Computed values

Compound & Space group & Case & Functional & Remark & Result \\
\hline
Zn5Cd3Hg2Se2Te8 & Pm & - & DFT (r2SCAN) & - & mean electron effective mass 0.08 m_e \\
Si$_{5}$GeSn$_{4}$ & C2 & Ga$_{Si}$ (site 5 of 5), 1 in every 15 substituted & PET-OMAD-S (machine-learned potential) & - & substitution energy -0.11 eV \\
Zr$_{2}$N$_{2}$Se & P6$_{3}$/mmc & - & PET-OMat-S (machine-learned potential) & - & formation energy -1.69 eV/atom \\
Ca$_{5}$NbN$_{4}$F$_{2}$ & Amm2 & Sb$_{Nb}$, 1 in every 4 substituted & optPBE-vdW & doubtful: it includes the strain energy of another functional's geometry & substitution energy 4.34 eV \\
MgZrPdZn & F$\bar{4}$3m & (110)-oriented surface, film thickness 9.2 Å & HISS & doubtful: it includes the strain energy of another functional's geometry & surface energy 1.52 J/m2 \\
L10 CoNi & - & (110)-oriented surface, film thickness 5.1 Å & EAM (force field) & - & surface energy 2.82 J/m2 \\
orthorhombic CuGeO3 & Pmma & Au substituting for Ge, 1 in 6 & rVV10 & not the ground state; doubtful: the cells may be in different spin or electronic states, so their differences needn't come from the stated change & net spin moment of the cell 1 μB \\
Cr$_{2}$Ta$_{2}$C$_{3}$ & P$\bar{1}$ & Zr$_{Ta}$, 1 in every 10 substituted & DFT (PBEsol) & - & substitution energy -0.54 eV \\
Ba$_{5}$Hf$_{4}$S$_{13}$ & I4/mmm & - & hybrid DFT (HSE06) & - & calculated widest gap near the Fermi level 1.421 eV; calculated gap between filled and empty levels 1.421 eV \\
HfRhGe & P31m & - & hybrid DFT (HSE06) & - & density of states within about 0.4 eV of the Fermi level 0.411 states/eV per atom \\
Na$_{3}$BrI$_{2}$ & I4/mmm & (110)-oriented surface, film thickness 12.6 Å & WC & - & electron affinity 2.41 eV \\
Pd$_{4}$Cu$_{5}$ & I4/mmm & (110)-oriented surface, film thickness 22.6 Å & DFT (r2SCAN) & - & surface energy 1.70 J/m2 \\
SrCaCuGe$_{2}$Si & Fmmm & Na$_{Ca}$, 1 in every 4 substituted & hybrid DFT (HSE06) & - & density of states within about 0.4 eV of the Fermi level 0.199 states/eV per atom \\
MgLaIrGe$_{2}$ & I$\bar{4}$m2 & (100)-oriented surface, film thickness 6.2 Å & BEEF-vdW & - & work function 3.82 eV \\
PbGeTeO$_{6}$ & P312 & - & DFT (r2SCAN) & - & mean electron effective mass 0.42 m_e \\
Y$_{4}$PdNi & C2/c & (001)-oriented surface, film thickness 10.2 Å & hybrid DFT (HSE06) & - & calculated band gap 0.00 eV \\
InGa$_{4}$P$_{4}$As & Cm & (010)-oriented surface, film thickness 5.9 Å & HISS+SOC & - & calculated smallest direct gap 1.657 eV \\
TiSnPtS$_{6}$ & R3 & sheet, layer count 1 & r2SCAN+D3(BJ) & - & mean distance to the nearest neighbour 2.411 Å; height between the outermost atoms 2.777 Å; lattice constant a 6.115 Å \\
Na$_{3}$MoO$_{3}$F$_{3}$ & R3 & neutral Vac$_{F}$, 30-atom host supercell, chemical potentials taken from the elemental phases & r2SCAN+rVV10 & - & formation energy 5.59 eV \\
LaAg$_{4}$In$_{8}$ & C2/m & Pt$_{Ag}$ (site 2 of 2), Pt doping level: 12.5% & WC & - & density of states within about 0.4 eV of the Fermi level 0.354 states/eV per atom \\
monoclinic Ag$_{2}$CO$_{3}$ & - & Mo$_{Ag}$, 1 in every 12 substituted & WC & doubtful: the moment doesn't fit the electron count, so bands are partly filled on this k-mesh & net spin moment of the cell 4.439 μB; largest spin moment on one atom 3.062 μB \\
Al3GaSb2As2 & Amm2 & - & hybrid DFT (HSE06) & - & formation energy -0.34 eV/atom \\
Mg$_{2}$Sc$_{2}$Pd & I4/mmm & - & DFT (r2SCAN) & doubtful: the average over energy may be far from the value at the Fermi level itself, and can even change the other way & density of states within about 0.4 eV of the Fermi level 0.677 states/eV per atom \\
HfPtNiIn & F$\bar{4}$3m & - & MACE-MPA-0 (machine-learned potential) & - & shear modulus (Hill average) 30.97 GPa; Young's modulus (Hill average) 87.19 GPa; elastic constant C11 167.5 GPa; elastic constant C12 151.9 GPa; elastic constant C44 70.21 GPa; Poisson's ratio (Hill average) 0.407 \\